SiCl4 on the chlorinated monoclinic HfO2(-111) slab, terminal Cl at 2.3 nm⁻² and bridging Cl at 6.9 nm⁻², molecular adsorption, coverage 0.76 nm⁻² by r²SCAN+rVV10 → Bader net charge on the adsorbed molecule or its fragments 0.01 e, vacuum level shift ΔE_vac due to adsorption -0.06 eV
WHOF3 adsorbate on W(110) by rev-vdW-DF2 (remark: some starts fell apart, so it may be short-lived) → net adsorbate charge (Bader partitioning of the electron density) -1.58 e, ΔΦ_ads at an area of 1.14 nm² per adsorbate 0.51 eV, upper end of the adsorbate's harmonic vibrational spectrum 1439 cm⁻¹
atomic I adsorbed on hydroxylated α-Al2O3(0001), with 15.3 bridging OH per nm², adsorbate surface density 0.73 × 10¹⁸ m⁻² by r²SCAN+rVV10 → Bader net charge on the adsorbed molecule or its fragments -0.17 e, vacuum level shift ΔE_vac due to adsorption 0.52 eV, adsorbate magnetic moment, Hirshfeld spin analysis, magnitude 0.71 Bohr magnetons
Si2H6 adsorption complex on Si0.5Ge0.5(100)-(2x1) at an chlorine coverage of one atom per dimer atom, molecular adsorption, coverage 0.82 nm⁻² by r²SCAN+rVV10 (remark: one random arrangement of the alloy; at best metastable, as a reacted form is lower in r2SCAN+rVV10; some Bader basins are ill defined) → Bader net charge on the adsorbed molecule or its fragments 0.01 e